First-principles data

- stannite CdCu2Se4Sn in I-42m, copper-site iridium (IrCu), 1 in 8: r²SCAN+rVV10 (remark: doubtful: the moment doesn't fit the electron count, so bands are partly filled on this k-mesh) net spin moment of the cell 1.036 μB, largest spin moment on one atom 0.467 μB
- rubidium chromium chloride (RbCrCl3) in C2/c, chromium-site bismuth (BiCr) (site 2 of 2), 1 in 8: r²SCAN+rVV10 (remark: not the ground state) net spin moment of the cell 29 μB, largest spin moment on one atom 3.582 μB
- 1T-PtS2, platinum-site iron (FePt), 16.7% Fe: mTASK net spin moment of the cell 1.937 μB, largest spin moment on one atom 2.285 μB
- Cd3Mg3Se4Te2 in P3m1, tellurium-site arsenic (AsTe) (next to 4 Cd), 1 in 8: r²SCAN+D3(BJ) (remark: doubtful: the moment doesn't fit the electron count, so bands are partly filled on this k-mesh) net spin moment of the cell 0.556 μB, largest spin moment on one atom 0.167 μB
- bismuth tantalum oxide (BiTaO4) in P-1, tantalum-site hafnium (HfTa) (site 2 of 2), 1 in 4: SOGGA11 (remark: doubtful: the moment doesn't fit the electron count, so bands are partly filled on this k-mesh) net spin moment of the cell 0.864 μB, largest spin moment on one atom 0.161 μB
- zinc-blende GaAs in F-43m, W substituting for Ga, 1 in 16: WC net spin moment of the cell 1.074 μB, largest spin moment on one atom 0.582 μB
- β-O3Te, tellurium-site calcium (CaTe), 1 in 8: r²SCAN+D3(BJ) net spin moment of the cell 4 μB, largest spin moment on one atom 0.418 μB
- Li2O6TeTi in R3, lithium-site manganese (MnLi) (3-fold site), 1 in 8: DFT-r2SCAN (remark: doubtful: the moment doesn't fit the electron count, so bands are partly filled on this k-mesh) net spin moment of the cell 4.89 μB, largest spin moment on one atom 4.222 μB